compound & symmetry & functional & result \\
\hline
Zn$_4$AgBa$_2$Ge$_3$ & P-4m2, no. 115 & DFT-r2SCAN & n(Ba 5p) per atom summed over filled states 6.0; occupied Ba 5p band center relative to the Fermi level -13.68 eV; n(Ag 4d) per atom summed over filled states 9.9; occupied Ag 4d band center relative to the Fermi level -5.28 eV; n(Zn 3d) per atom summed over filled states 10; occupied Zn 3d band center relative to the Fermi level -7.61 eV \\
V$_5$ScSi$_5$ & C2/m, no. 12 & DFT-r2SCAN & n(Sc 3d) per atom summed over filled states 2.1; occupied Sc 3d band center relative to the Fermi level -2.31 eV; n(V 3d) per atom summed over filled states 4.1; occupied V 3d band center relative to the Fermi level -1.93 eV; n(Si 3p) per atom summed over filled states 3.0; occupied Si 3p band center relative to the Fermi level -3.72 eV \\
AlMnOs$_2$ & Fm-3m, no. 225 & DFT-r2SCAN & n(Os 5d) per atom summed over filled states 7.2; occupied Os 5d band center relative to the Fermi level -3.01 eV; n(Mn 3d) per atom summed over filled states 5.6; occupied Mn 3d band center relative to the Fermi level -2.90 eV; n(Al 3p) per atom summed over filled states 2.4; occupied Al 3p band center relative to the Fermi level -4.22 eV \\
AuSr$_2$N & R3m, no. 160 & DFT-r2SCAN & n(Au 5d) per atom summed over filled states 9.9; DOS-weighted average of E − E$_{VBM}$ over occupied Au 5d states -3.38 eV; n(N 2p) per atom summed over filled states 4.8; DOS-weighted average of E − E$_{VBM}$ over occupied N 2p states -0.32 eV \\
NiSeO2 & C2 & r²SCAN+U+rVV10 & n(Ni 3d) per atom summed over filled states 8.4; DOS-weighted average of E − E$_{VBM}$ over occupied Ni 3d states -2.80 eV; n(Se 4p) per atom summed over filled states 2.8; DOS-weighted average of E − E$_{VBM}$ over occupied Se 4p states -4.68 eV; n(O 2p) per atom summed over filled states 4.8; DOS-weighted average of E − E$_{VBM}$ over occupied O 2p states -4.21 eV \\
BaReH9 & Cmcm & DFT-r2SCAN & n(Ba 5p) per atom summed over filled states 6.0; DOS-weighted average of E − E$_{VBM}$ over occupied Ba 5p states -10.89 eV; n(Re 5d) per atom summed over filled states 6.1; DOS-weighted average of E − E$_{VBM}$ over occupied Re 5d states -1.68 eV; n(H 1s) per atom summed over filled states 1.2; DOS-weighted average of E − E$_{VBM}$ over occupied H 1s states -1.73 eV \\
Na$_3$SbO$_4$ & P2/c, no. 13 & DFT-r2SCAN & n(Sb 5s) per atom summed over filled states 0.8; DOS-weighted average of E − E$_{VBM}$ over occupied Sb 5s states -7.34 eV; n(Sb 5p) per atom summed over filled states 1.1; DOS-weighted average of E − E$_{VBM}$ over occupied Sb 5p states -3.90 eV; n(O 2p) per atom summed over filled states 5.2; DOS-weighted average of E − E$_{VBM}$ over occupied O 2p states -1.59 eV \\
Al$_4$Ga$_3$InSr$_2$ & P-4m2, no. 115 & DFT-r2SCAN & n(In 5s) per atom summed over filled states 1.1; occupied In 5s band center relative to the Fermi level -6.13 eV; n(In 5p) per atom summed over filled states 2.3; occupied In 5p band center relative to the Fermi level -3.45 eV; n(Ga 4s) per atom summed over filled states 1.1; occupied Ga 4s band center relative to the Fermi level -6.80 eV \\
AgY$_4$C$_2$ & Cmcm, no. 63 & DFT-r2SCAN & n(Y 4d) per atom summed over filled states 1.9; n(Ag 4d) per atom summed over filled states 9.7; occupied Ag 4d band center relative to the Fermi level -5.30 eV; n(C 2p) per atom summed over filled states 3.4; occupied C 2p band center relative to the Fermi level -1.53 eV \\
NbTiZr & Pm, no. 6 & DFT-r2SCAN & n(Zr 4d) per atom summed over filled states 3.2; occupied Zr 4d band center relative to the Fermi level -1.45 eV; n(Ti 3d) per atom summed over filled states 2.8; occupied Ti 3d band center relative to the Fermi level -1.16 eV; n(Nb 4d) per atom summed over filled states 4.3; occupied Nb 4d band center relative to the Fermi level -1.65 eV \\
SnIn$_2$Se$_5$ & P1, no. 1 & r²SCAN+rVV10 & n(In 5s) per atom summed over filled states 1.0; DOS-weighted average of E − E$_{VBM}$ over occupied In 5s states -5.83 eV; n(In 5p) per atom summed over filled states 1.6; n(Sn 5s) per atom summed over filled states 1.3; DOS-weighted average of E − E$_{VBM}$ over occupied Sn 5s states -7.79 eV; n(Sn 5p) per atom summed over filled states 2.0 \\
InAg$_2$BaGe & Imm2, no. 44 & DFT-r2SCAN & n(In 5p) per atom summed over filled states 2.4; occupied In 5p band center relative to the Fermi level -2.82 eV; n(Ge 4s) per atom summed over filled states 1.5; occupied Ge 4s band center relative to the Fermi level -8.39 eV; n(Ge 4p) per atom summed over filled states 3.4; occupied Ge 4p band center relative to the Fermi level -2.47 eV \\